compound  space group  system  method  remark  result
B2C2Ca  No. 140  -  G₀W₀@r2SCAN  -  computed direct–fundamental quasiparticle gap difference (G₀W₀, electron–hole interaction neglected) 0.59 eV
Sc2Se2Te  No. 70  -  r2SCAN+rVV10  -  shear modulus G 32 GPa; elastic modulus 79 GPa
B2GeO6Sr  No. 148  (10-14) surface plane  r2SCAN  -  VBM depth below vacuum 6.59 eV
β-magnesium molybdate  -  -  r2SCAN+U  -  bulk modulus B 94 GPa
Bi2N2Th3  No. 12  -  r2SCAN  -  ΔH_f -1.49 eV atom⁻¹
Er2IrOs3  No. 194  -  r2SCAN  4f moments left out  magnetization M 0.00 μB per atom
GaO3Sc  No. 12  -  PBE0  -  magnetization M 0.00 μB per atom
Ta8CN7  Fm-3m  -  r2SCAN  -  shear modulus G 137 GPa; elastic modulus 364 GPa